monoclinic hafnium dioxide (P21/c), hafnium-site zirconium adjacent to hafnium-site niobium, charge 0, spin 1/2, about C1 symmetry, nucleus: Nb with 7 O at 2.00 to 2.26 Å, part of the defect and with the most spin / hybrid DFT (HSE06) (remark: not checked against measurements) / CQ(⁹³Nb): 123 MHz / η: 0.79